First-principles data

Compound; Space group; System; Functional; Remark; Magnetization M [μ_B/atom]
Zr2TaCo3; Cm; -; DFT-r2SCAN; doubtful; 0.20
LaCeH6; R-3m; -; WC; -; 0.13
BaFe2S4; P6_322; +2% uniaxial strain along [11-20]; DFT-PBEsol; -; 0.00
VO2; P42/mnm; on the lattice of NbO2; revTPSS; -; 0.33
manganese(IV) oxide; Pnnm; -; DFT-HSE06; -; 0.00
manganese thiophosphate; C2/m; +1.6% biaxial strain in the (001) plane, other dimensions held; DFT (LDA); -; 0.00
Ta3VO8; P2/m; -2% biaxial strain in the (001) plane; DFT-PBE; -; 0.21
Pb2TiTaO6; P4/mmm; +1% uniaxial strain along [100]; DFT-PBEsol; doubtful; 0.06